First-principles data

AsCl5 [P63/mmc] was studied in DFT-LDA, where its CBM effective mass equals 0.30 m0.